DFT results

Pt substituting for one Ti atom at a depth of 0.2 Å in Si/Ti-terminated Ti5Si3(0001) was studied in rev-vdW-DF2, where its height of Pt above the clean surface's top atoms equals -0.39 Å, its displacement of Pt from the lattice site equals 0.24 Å, its distance from Pt to the nearest Si equals 2.49 Å, its distance from Pt to the nearest Ti equals 2.87 Å, its Bader charge of Pt equals -1.41 e and its largest displacement of a host atom equals 0.17 Å.